Computed values

crystal; system; method; remark; ΔEB(In 3d) with respect to the pristine-film In average [eV]
amorphous oxide of In and Ga in the atomic ratio 1:1; "In atom (neighbours O at 2.10, 2.10, 2.11, 2.12 and 2.15 Å; nearest metal In at 3.12 Å), pristine, quenched model 2"; HSE06 ΔSCF on r2SCAN geometries; "not checked against measurements; a learned potential made the glass"; 0.13